(0001)-oriented wurtzite Al0.86B0.14N between short-circuited niobium-terminated NbN(111) electrodes (single-domain film 8 cation planes thick, less abundant cation ordered in zigzag chains, NbN in the rock-salt structure strained to match the film) was studied in r2SCAN+rVV10 (remark: not checked against measurements), where its min. principal electrode strain for lattice matching to the film (tensile > 0) equals -2.7 % and its higher principal misfit strain in the electrode fitted to the film (+ tensile, − compressive) equals -2.4 %. Within r2SCAN+rVV10, a shorted MIM structure with rhodium-terminated RhAl(001) plates and a (001)-oriented P4mm PbZr0.5Ti0.5O3 insulator (16 cation planes thick, ending in (Zr,Ti)O2 below and PbO above, ordered alloy, CsCl-type RhAl strained to fit the film, abrupt single-domain model) (remark: not checked against measurements) is found to have a min. principal electrode strain for lattice matching to the film (tensile > 0) of -5.2 % and a higher principal misfit strain in the electrode fitted to the film (+ tensile, − compressive) of -5.2 %.